| Compound | Space group | Case | Method | Remark | Result |
|---|---|---|---|---|---|
| CsRb2CoF5 | P4/mbm | - | PBE+U | - | formation enthalpy -2.7 eV atom⁻¹ |
| SnSi3C2Ge2 | Cm | - | LAK | - | DOS within ~0.2 eV of E_F 0.212 states/eV per atom |
| Cr3Re7 | P3m1 | - | r2SCAN | - | volume per atom 14 Å³ per atom |
| InGa2AlP4 | Cm | - | rSCAN | doubtful: it includes the strain energy of another functional's geometry | formation enthalpy -0.5 eV atom⁻¹ |
| GeSiC2 | P3m1 | - | PBE+D3(BJ) | - | volume per atom 11 Å³ per atom |
| PtCuAl3 | P3m1 | +2% biaxial strain in the (0001) plane | EAM (force field) | - | lowest q = 0 optical phonon frequency ν_opt (minus sign if imaginary) 53.23 cm^-1 |
| TaNbV3Mn | R3m | -2% biaxial strain in the (0001) plane | PET-MAD-S 1.6 (machine-learned potential) | - | volume per atom 14 Å³ per atom |
| Li2TaNbO6 | R-3 | - | PBE0@PBE | - | calculated band gap 5.5 eV |
| Bi2LuAlO6 | P4/mmm | - | CHGNet 0.3.0 (machine-learned potential) | without LO-TO splitting | ω_max(Γ) 815 cm^-1 |
| ZrSiGe2 | P3m1 | - | MACE-MPA-0 (machine-learned potential) | - | formation enthalpy 0.2 eV atom⁻¹ |
| GaLu3O6 | R3 | - | MACE-MPA-0 (machine-learned potential) | without LO-TO splitting | ω_max(Γ) 600 cm^-1 |
| α-lead monoxide | P4/nmm | +2.25% biaxial strain in the (001) plane, other dimensions held | LDA | - | lowest q = 0 optical phonon frequency ν_opt (minus sign if imaginary) 82.83 cm^-1 |